First-principles data

a-InGaZnO4 model prepared by cooling at 270 K/ps, O atom (neighbours Ga at 1.78 Å (which has 4 O), Zn at 1.93 Å (4 O), In at 2.21 Å (5 O); 4.03 Å from the defect) at an O vacancy holding one H (charge 0; as H on metal; the missing O was bonded to 1 In, 1 Ga and 2 Zn; nearest metals Ga at 1.8 Å, Zn at 2.1 Å, In at 2.4 Å, Zn at 2.6 Å and Ga at 2.6 Å) / DFT (r2SCAN) (remark: a learned potential made the glass; this form is never the stable one in HSE06) / Ns↑ − Ns↓ in the atom's PAW sphere: 0.003 electrons / p component of the local spin magnetization in the PAW sphere: 0.055 electrons